Calculated properties

AgTaS3 (Cmcm), Au_{Ag}, 1 out of 6 by PBEsol => energy of substitution 0.2 eV
Rh6CoPt2, thin (100)-oriented layer, ca. 11 Å thick, in the ordered crystal's own setting, outermost Rh sites occupied by Cu by HSE06 (remark: doubtful) => work function φ 4.5 eV
Ta3Mo3S5NSe6, sheet, far pair by LDA => D(E) averaged from about 0.4 eV below to about 0.4 eV above EF 0.516 states/eV per atom
BaSrZnAl (R3m) by MACE-MPA-0 (machine-learned potential) (remark: doubtful: it relaxed to a cell whose proportions differ from the given one's by over 8%) => elastic stiffness c44 5.61 GPa, Poisson's ratio from the Hill-averaged bulk and shear moduli 0.259, polycrystalline P-wave velocity 2.745 km/s, polycrystalline transverse sound velocity 1.565 km/s, Debye temperature from elastic wave velocities 153.2 K